crystal; system; functional; remark; result
(2×1)-reconstructed Si(100) surface with each dimer atom capped by a single F; "etch step (*Ge)(*Si)(*SiF)SiF + HF(g) → (*Ge)(*SiF)SiF2 + *SiH (HF breaking the Si-Si back bond; Ge in place of one of the site's Si neighbours), 1.18 nm² cell"; transition-state theory on HSE06-D3(BJ)//r2SCAN+rVV10; r2SCAN+rVV10 missed its lab check on barriers; "decadic logarithm of the barrier-crossing frequency per vacant site in s⁻¹ from the gas at 1 Torr and 25 °C -18.8; decadic logarithm of the barrier-crossing frequency per vacant site in s⁻¹ from the gas at 1 Torr and 250 °C -9.4; decadic logarithm of the barrier-crossing frequency per vacant site in s⁻¹ from the gas at 1 Torr and 600 °C -4.3; log10 of the rate constant in s⁻¹ for reaction from the adsorbed state at 25 °C -14.3; log10 of the rate constant in s⁻¹ for reaction from the adsorbed state at 250 °C -3.0; log10 of the rate constant in s⁻¹ for reaction from the adsorbed state at 600 °C 3.0"
amorphous InGaZnO4; "Zn atom (bonded to 4 O; 3.23 Å from the defect) at interstitial H (charge +1; as a hydroxyl; nearest metals Zn at 2.3 Å, Ga at 2.4 Å, Zn at 2.8 Å, In at 3.0 Å and Ga at 3.1 Å)"; HSE06 on r2SCAN geometries; "such values missed their lab check; a learned potential made the glass; the structure isn't a minimum in HSE06; includes a lasting rearrangement of the glass; the sign means little, as η is near 1"; electric quadrupole interaction constant C_Q(⁶⁷Zn) -10.8 MHz